Computed values

According to a mean-field microkinetic model on optB88-vdW//rev-vdW-DF2 (worse than guessing on published processes), thermal atomic layer deposition of rhodium on Rh(111) from (1,3-butadiene)(cyclopentadienyl)rhodium with O2 as the co-reactant (doses: 10 Pa for 2 s then 100 Pa for 10 s, with 5 s purges) (remark: this model missed its lab check; the precursor already loosens a ligand as it lands; the model has no sink for the precursor's carbon, so any that stays limits growth; no sign that the precursor is stable) has a highest temperature of the ALD window (scanned from 50 to 400 °C) of 400 °C.

At the a collision-limit estimate on CCSD(T)//PBE0-D3(BJ) level, the gas-phase reaction Se(nPr)2 → Se(nPr) + nPr (remark: not checked against measurements) shows a log10 of an upper bound on the high-pressure rate constant in s⁻¹ (200 °C) of -9.4, a log10 of an upper bound on the high-pressure rate constant in s⁻¹ (300 °C) of -4.2 and a log10 of an upper bound on the high-pressure rate constant in s⁻¹ (400 °C) of -0.5.

At the LAK on r2SCAN geometries level, an In atom (neighbours O at 2.09, 2.13, 2.15, 2.60 and 2.61 Å; nearest metal Zn at 3.04 Å; 2.01 Å from the defect) with the most spin in its sphere at an O vacancy (charge +1; the missing O was bonded to 2 In and 2 Zn; nearest metals Zn at 1.8 Å, Zn at 1.9 Å, In at 2.0 Å, In at 2.4 Å and Ga at 3.7 Å) in amorphous In-Ga-Zn oxide (In:Ga:Zn = 2:1:1) (remark: a learned potential made the glass; it may ionize in a larger cell; this form is never the stable one in HSE06) shows a net s spin on the atom (in its PAW sphere) of 0.065 electrons, a net p spin on the atom (in its PAW sphere) of 0.038 electrons and a net d spin on the atom (in its PAW sphere) of 0.003 electrons.

According to ωB97X-D3(BJ), gaseous FeCp(NH2) (name: amido(cyclopentadienyl)iron) has a shortest Fe-C distance (center to ligand) of 2.229 Å, a longest Fe-C distance (center to ligand) of 2.331 Å, a Fe-N distance of 1.854 Å and a Cp-Fe-N angle of 176 degrees.

According to HSE06 on r2SCAN geometries, a Ga atom (bonded to 4 O; 3.04 Å from the defect) at an O vacancy (charge +2; the missing O was bonded to 1 Ga and 2 Zn; nearest metals Zn at 2.3 Å, Ga at 2.3 Å, Ga at 3.0 Å, Zn at 3.2 Å and Ga at 3.8 Å) in low-density a-InGaZnO4 (ρ = 5.53 g/cm³) (remark: such values missed their lab check; a learned potential made the glass; includes a lasting rearrangement of the glass) has a quadrupole coupling C_Q of ⁷¹Ga of -13.0 MHz.

At the B2GP-PLYP-D3(BJ)//ωB97X-D3(BJ) level, the gas-phase dissociation Ta(CH2Ph)Cl4 → TaCl4 + CH2Ph (remark: not checked against measurements; spin-contaminated) shows a bond dissociation energy at 0 K of 2.41 eV.

At the r2SCAN ΔSCF on HSE06 geometries level, a Si atom (bonded to 3 O at 1.61 to 1.65 Å and 1 Si at 2.35 Å; 1.1 Å into the amorphous SiO2 from the interface) in a stack of SiO2-covered Si(110) (model #2) (remark: atoms' shifts narrowly missed their lab check; one small model of the interface; the frozen core made Si's shifts 12% too large in test molecules; includes this model's interface dipole) shows a core-level Si 2p binding-energy shift (relative to the mean line inside the Si) of 2.64 eV.

According to HSE06 ΔSCF on r2SCAN+rVV10 geometries, a Ti atom (bonded to 4 O, and to O of the surface) of intact adsorbed Ti(OiPr)4 on hydroxylated α-Al2O3 (0001) facet with bridge-bonded OH at a surface concentration of 15.3/nm² (surface coverage 0.73 nm⁻²) (remark: not checked against measurements; less sure, as electrons probably drifted into a level that the hole pulls down; less sure for a transition metal in a compound) has a core-level Ti 2p3/2 binding-energy shift (relative to Ti bonded to 4 O in gaseous Ti(OiPr)4) of -0.23 eV.

According to HSE06 on r2SCAN geometries, an In atom (neighbours O at 2.14, 2.19, 2.19, 2.19, 2.25 and 2.27 Å; nearest metal In at 3.21 Å; 4.84 Å from the defect) at an O vacancy (charge +1; the missing O was bonded to 4 In; nearest metals In at 1.9 Å, In at 2.1 Å, In at 2.4 Å, In at 2.9 Å and In at 3.7 Å) in a-InZnO (In:Zn = 5:1) (remark: a learned potential made the glass; it may ionize in a larger cell; this form is never the stable one in HSE06) has a net s spin on the atom (in its PAW sphere) of 0.003 electrons, a net p spin on the atom (in its PAW sphere) of 0.001 electrons and a net d spin on the atom (in its PAW sphere) of 0.000 electrons.

At the PBEsol level, a Ti atom occupying an Al lattice site in Al3Nb in I4/mmm (Al(4d) site in the D0_22 phase) (remark: not checked against measurements) shows a formation energy relative to that of Ti's most stable site (extreme Al-rich limit, where a native defect costs no energy) of 3.58 eV, a formation energy relative to that of Ti's most stable site (extreme Nb-rich limit, where a native defect costs no energy) of 0.41 eV and a formation energy relative to that of Ti's most stable site (chemical potentials midway between their two extremes) of 1.53 eV.

According to PBE0-D3(BJ)//ωB97X-D3(BJ), gaseous Si(nPr)⁻ (triplet, anion of: propylsilicon) (remark: the singlet is spin-contaminated, so the true gap is probably about twice this) has an electronic energy of the singlet relative to the triplet of 0.21 eV.

According to PBEsol + Landauer transport, S on the Si sublattice at the (011) twin in C54 TiSi2 (0.88 at./nm² of solute, a < b < c) (remark: the same calculation in r2SCAN missed its lab check on pure metals' clean boundaries; the solute hardly binds there; the solute's site lies off the boundary plane; may not be converged) has a specific resistance added to the clean boundary's of 0.081 fΩ m², a specific resistance of 0.865 fΩ m², a mean electron reflection probability of 34.6 % and a Landauer conductance per area of 0.4000 ×10¹⁵ S/m².